DFT results

According to r²SCAN, ordered CuGa0.5Al0.5S2 (I-4) has a lattice thermal conductivity along a at 300 K by the Boltzmann equation in r2SCAN of 8.31 W/(m K), a lattice thermal conductivity along b at 300 K by the Boltzmann equation in r2SCAN of 8.31 W/(m K), a lattice thermal conductivity along c at 300 K by the Boltzmann equation in r2SCAN of 7.93 W/(m K), a free path beyond which half of the heat is carried at 300 K by the Boltzmann equation in r2SCAN of 289.4 nm, a mean lattice thermal conductivity with one isotope of each element at 300 K by the Boltzmann equation in r2SCAN of 8.22 W/(m K) and a share of the heat-carrying phonons' scattering that is by four-phonon collisions at 300 K by the Boltzmann equation in r2SCAN of 13.0 %. At the AMSET (on r2SCAN's bands) level, 2H-ZnS shows a mobility of electrons in the photodiode of 293.0 cm²/(V s) and a mobility of holes in the photodiode of 22.5 cm²/(V s).